| formula | symmetry | system | method | remark | mean electron effective mass [electron masses] |
|---|---|---|---|---|---|
| monoclinic Cr₂P₂O₇ | P2₁/c, #14 | - | PBEsol | doubtful | 2.43 |
| PbGe4SiN8 | I-4 | - | SCAN | - | 0.19 |
| trigonal Na₃BiAs₆Se₁₂ | P-3, #147 | - | MS1 | - | 0.32 |
| tetragonal Li₂CN₂ | I4/mmm, #139 | (001) in-plane biaxial strain of +1%, no out-of-plane cell relaxation | LDA | - | 0.71 |
| monoclinic Pb₂Cd₂SSe₃ | Cm, #8 | at a pressure of 3 GPa | GLLB-SC | doubtful | 0.22 |
| cubic CaF₂ | - | +1.5% (110) biaxial strain | SCAN+rVV10 | - | 0.56 |
| tetragonal MgTiO₃ | P4mm, #99 | - | rev-vdW-DF2 | doubtful | 1.01 |
| monoclinic PdSBr | C2/m, #12 | - | LAK | doubtful | 0.67 |
| ScSiO | R-3m | - | optB88-vdW | doubtful: the gap is so narrow that the bands may be inverted | 0.77 |
| triclinic C₁₇H₂₂B₁₀ | P-1, #2 | at a pressure of 1 GPa | r²SCAN+D3(BJ)-ATM | doubtful: the cell isn't fully relaxed | 4.13 |
| zinc-blende MgTe | - | at a pressure of 4.5 GPa | HSE06 | - | 0.35 |
| monoclinic Cu₂GeSn₃O₆ | Cm, #8 | - | r2SCAN | doubtful: the gap is so narrow that the bands may be inverted | 0.25 |